Computed values

Calculations on the etch step (*O)3Si(OH) + HF(g) + H2O(g) → (*O)2SiF(OH) + *OH + H2O(g) (HF breaking the Si-O back bond, with H2O as the proton's relay) on a-SiO2 surface, OH coverage 4.1 nm⁻² (at one SiO₄ unit with initial-state Si–O distances of 1.60, 1.63, 1.64 and 1.64 Å, lateral cell area 1.45 nm²) with r²SCAN+rVV10 (remark: not checked against measurements; a better way to the gas may need less; one patch of a glass that a learned potential made; one site of one small amorphous model; the surface is metastable, as it has a lower form) yield an E_des(product) of 0.73 eV.